crystal & space group & case & theory & remark & isotropic hyperfine parameter a(⁶⁹Ga) [MHz] & anisotropic part (A∥ − a_iso)/2 of the ⁶⁹Ga hyperfine interaction [MHz] \\
\hline
wurtzite GaN & P63mc & Zn on Ga's site next to a vacancy of Ga, charge -1, spin 3/2, about C1 symmetry, nucleus: Ga with 4 N at 1.90 to 1.96 Å, 1.9 Å from the atom with the most spin & DD-PBE0 on HSE06 geometries & the isotropic part lacks core polarization & -35.0 & 0.70 \\